{"formula": "slab model of the tetragonal ZrO2 (101) surface (P42/nmc, free-standing, 8 cation layers)", "case": "indexed on a 3.6 × 3.6 × 5.2 Å cell, with 4 H2O taken up on each face per 45 Å² cell", "xc": "LDA on r2SCAN+rVV10 geometries", "remark": "not checked against measurements; sensitive to the arrangement of H", "magnitude of the vacuum-level offset between the two faces [eV]": 0.01}